Simulation summary

HSE03 gives cubic CoW₂Si (#216) a magnetic moment per atom of 0.25 μB per atom.
GGA-PBEsol predicts that hexagonal AuSn (#194) has a volume of 26.9 Å3/atom.